Computed values

DFT-r2SCAN run on Ti₄MnCr (No. 67), 2 + 2 superlattice finished: mean distance from Mn to its 8 nearest neighbours = 2.573 Å